DFT results

Pd on Al's site in In3AlAs4 (space group P-43m) was studied in the study of a defect (r²SCAN+rVV10, along one configuration coordinate), where its defect luminescence FWHM at 300 K equals 0.20 eV and its HR factor of the defect equals 8.0.

Within the study of a defect (r²SCAN, along one configuration coordinate), substitutional aluminum on the molybdenum site in hexagonal Zn$_{2}$Mo$_{3}$O$_{8}$ (space group #186) is found to have a defect luminescence FWHM at 300 K of 0.53 eV and a HR factor of the defect of 9.5.

Substitutional cesium on the barium site in tetragonal barium dioxide (space group #139) was studied in the study of a defect (r²SCAN, along one configuration coordinate), where its defect luminescence FWHM at 300 K equals 0.80 eV and its HR factor of the defect equals 13.8.

Within the study of a defect (r²SCAN+rVV10, along one configuration coordinate), Zr on Bi's site in BiCoC3O3 (space group I41/amd) is found to have a defect luminescence FWHM at 300 K of 0.46 eV and a HR factor of the defect of 4.9.

Substitutional manganese on the aluminum site in zinc-blende aluminum monophosphide was studied in the study of a defect (r²SCAN, along one configuration coordinate), where its defect luminescence FWHM at 300 K equals 0.28 eV and its HR factor of the defect equals 4.6.

Substitutional copper on the magnesium site in NiAs-type magnesium telluride (space group #194) was studied in the study of a defect (r²SCAN+rVV10, along one configuration coordinate), where its defect luminescence FWHM at 300 K equals 0.35 eV and its HR factor of the defect equals 35.2.